Calculated properties

1. orthorhombic InAgSe2: r2SCAN+rVV10 upper bound on the polar well depth 43.3 meV/atom, E_nonpolar − E_polar 43.3 meV/atom